DFT results

When amorphous 33.3In2O3·66.7SnO2 is calculated with r2SCAN+rVV10 (remark: a learned potential made the glass), the vibrational specific heat (harmonic, T = 500 K) is 0.427 kJ/(kg K) and the vibrational specific heat (harmonic, T = 600 K) is 0.440 kJ/(kg K).
We ran DFT-r2SCAN on amorphous Zr66.7Co16.6Fe16.6 (remark: a learned potential made the glass) and found that its vibrational specific heat (harmonic, T = 500 K) is 0.307 kJ/(kg K) and its vibrational specific heat (harmonic, T = 600 K) is 0.308 kJ/(kg K).
When a-Ga19Ge14Te67 is calculated with r2SCAN+rVV10 (remark: a learned potential made the glass), the vibrational specific heat (harmonic, T = 500 K) is 0.226 kJ/(kg K) and the vibrational specific heat (harmonic, T = 600 K) is 0.227 kJ/(kg K).
We ran r2SCAN+rVV10 on amorphous Y35Si30B20Al15 oxide (remark: a learned potential made the glass) and found that its vibrational specific heat (harmonic, T = 500 K) is 0.748 kJ/(kg K) and its vibrational specific heat (harmonic, T = 600 K) is 0.790 kJ/(kg K).